According to r2SCAN+rVV10, the reaction Ru(tmm)(CO)3 → C7H5O3Ru* + H* (by C-H scission; Ru(tmm)(CO)3 = tricarbonyl(trimethylenemethane)ruthenium) at a full inhibitor layer of pyridine (bound by pyridine → C5H4N* + ½ H2; 4.7 per nm²), less one molecule per cell, on W (110), bare (surface cell area 1.48 nm²) (remark: the inhibitors move aside, over an unknown barrier) has a net Bader charge of the reacting C atom at the TS of -0.59 e and a net Bader charge of the reacting H atom at the TS of -0.19 e.
According to r2SCAN+rVV10, the reaction [C3H6Cl2Si]H* + RuO4 → [C3H6Cl2Si]ORuO2(OH)* at a full inhibitor layer of trichloro(propyl)silane (bound by Si(nPr)Cl3 → SiC3H7Cl2* + Cl*; 2.0 per nm²) on Cu (111), bare (surface cell area 1.48 nm²) (remark: an unconfirmed saddle) has a net Bader charge of the reacting C atom at the TS of -0.86 e and a net Bader charge of the reacting H atom at the TS of 0.48 e.
According to r2SCAN+rVV10, the reaction RuCp2 → C10H9Ru* + H* (by C-H scission, on the surface's metal atoms; RuCp2 = bis(cyclopentadienyl)ruthenium) at a full inhibitor layer of aniline (bound by aniline → C6H6N* + ½ H2; 4.5 per nm²), less one molecule per cell, on bare (100) face of TiN (surface cell area 1.78 nm²) (remark: an unconfirmed saddle) has a net Bader charge of the reacting C atom at the TS of -0.45 e and a net Bader charge of the reacting H atom at the TS of 0.41 e.
At the r2SCAN+rVV10 level, the reaction N-AlMe(OiPr)* + NH2 → N-Al(OiPr)(CH2)* + NH3 (hydrogen abstraction by a radical; following N-H* + AlMe2(OiPr) → N-AlMe(OiPr)* + CH4; the grafted Al is bonded to one N and one NH2 of the surface) on (10-10)-oriented AlN functionalized with a single NH2 at every surface Al site and a single H at every surface N site (cell area 0.93 nm²) (remark: charges from the smooth valence density) shows a q_Bader(reacting C) at the TS of -0.74 e, a q_Bader(reacting H) at the TS of 0.21 e and a q_Bader(reacting N) at the TS of -1.00 e.
According to r2SCAN+rVV10, the reaction Ru(tmm)(CO)3 → C7H5O3Ru* + H* (by C-H scission; Ru(tmm)(CO)3 = tricarbonyl(trimethylenemethane)ruthenium) at a full inhibitor layer of methanesulfonic acid (bound by MeSO3H → CH3SO3* + ½ H2; 5.7 per nm²) on Ru (0001), bare (surface cell area 1.57 nm²) (remark: an inhibitor lifts off the surface, over an unknown barrier; includes a rearrangement of the surface; the inhibitors move aside, over an unknown barrier) has a net Bader charge of the reacting C atom at the TS of -0.26 e and a net Bader charge of the reacting H atom at the TS of -0.03 e.
At the r2SCAN+rVV10 level, the reaction Ru(tmm)(CO)3 → C7H5O3Ru* + H* (by C-H scission; Ru(tmm)(CO)3 = tricarbonyl(trimethylenemethane)ruthenium) at a full inhibitor layer of ethanol (bound by EtOH → C2H5O* + ½ H2; 5.4 per nm²), less one molecule per cell, on bare Co(0001) (1.47 nm² cell) (remark: the inhibitors move aside, over an unknown barrier; the reference layer relaxed to a lower form) shows a net Bader charge of the reacting C atom at the TS of -0.44 e and a net Bader charge of the reacting H atom at the TS of -0.10 e.
According to r2SCAN+rVV10, the reaction Mo(CO)6 → Mo(CO)5* + CO* at a full inhibitor layer of hexanethiol (bound by HexSH → C6H13* + S* + ½ H2; 2.6 per nm²) on bare Mo(110) (1.54 nm² cell) (remark: other bonds change too; the inhibitors move aside, over an unknown barrier) has a net Bader charge of the reacting C atom at the TS of -0.01 e.
According to r2SCAN+rVV10, the reaction O-AlMe2* + O → O-AlMe(CH2)* + OH (hydrogen abstraction by a radical; following O-H* + AlMe3 → O-AlMe2* + CH4; the grafted Al is bonded to one O and one OH of the surface) on α-cristobalite SiO2(101) with 4.9 Q3 silanols (single Si-OH) per nm² (1.63 nm² supercell) has a net Bader charge of the reacting C atom at the saddle point of -0.67 e, a net Bader charge of the reacting H atom at the saddle point of 0.12 e and a net Bader charge of the reacting O atom at the saddle point of -0.30 e.
According to r2SCAN+rVV10, the reaction Ru(PhEt)(Et-chd) → C16H21Ru* + H* (by C-H scission; Ru(PhEt)(Et-chd) = (1-ethyl-1,4-cyclohexadiene)(ethylbenzene)ruthenium) on Pt (111), bare (surface cell area 1.07 nm²) (remark: crowded by its periodic images; its electronic state is in doubt) has a net Bader charge of the reacting C atom at the TS of -0.16 e and a net Bader charge of the reacting H atom at the TS of 0.07 e.
According to r2SCAN+rVV10, the reaction SiH2Cl* + H* → SiH2* + HCl(g) (elimination from an adsorbed fragment; the group's Cl leaves with the other site's H, and its Si atom bonds to that site) at an atom of a step's edge and the lower terrace's nearest (Si-SiH2Cl and C-H) on otherwise hydrogen-terminated 4H-SiC(000-1) surface with steps one bilayer high (2.62 nm² supercell) has a net Bader charge of the reacting C atom at the saddle point of -2.52 e, a net Bader charge of the reacting H atom at the saddle point of 0.29 e, a net Bader charge of the reacting Si atom at the saddle point of 1.89 e and a net Bader charge of the reacting Cl atom at the saddle point of -0.64 e.
According to r2SCAN+rVV10, the reaction O-H* + BuCN → O-(BuCN·H)* (BuCN = pentanenitrile) on amorphous Al2O3 with 7.2×10¹⁴ OH/cm² (surface cell area 1.11 nm²) (remark: one patch of a glass that a learned potential made; the slab has a lower form) has a net Bader charge of the reacting C atom at the TS of 1.07 e and a net Bader charge of the reacting N atom at the TS of -1.41 e.
At the r2SCAN+rVV10 level, the reaction Me* + H* → CH4 (ligand's removal by adsorbed hydrogen; following CH4 → Me* + H*) on bare Ir(111) facet (1.02 nm² supercell) shows a net Bader charge of the reacting C atom at the saddle point of -0.16 e and a net Bader charge of the reacting H atom at the saddle point of 0.07 e.